{"formula": "YGa2 intermetallic", "case": "(11-20)-cut slab, roughly 13 angstroms thick", "xc": "WC", "electronic DOS in a window of about ±0.2 eV centered on the Fermi energy [states/eV per atom]": 0.638}
{"formula": "Ti3CoPd2Ge3 (titanium cobalt palladium germanide)", "sg": "Amm2, no. 38", "case": "(110)-oriented surface, 7.1 Å thin film", "xc": "DFT (PBE)", "electronic DOS in a window of about ±0.2 eV centered on the Fermi energy [states/eV per atom]": 0.728}